{"formula": "Nb2 Re1 S8 Ta1", "sg": "Imm2, orthorhombic", "case": "neutral rhenium on the sulfur site (site 2 of 4), 24-atom cell, from the pure elements", "xc": "r²SCAN+rVV10", "E_f [eV]": 4.68}
{"formula": "CrPd14Ag", "sg": "P4/mmm, no. 123", "case": "neutral Pd vacancy defect (Vac(Pd)) (site 1 of 5), 32-atom simulation cell", "xc": "PBEsol", "remark": "doubtful", "total spin moment per cell [μB]": 4.685}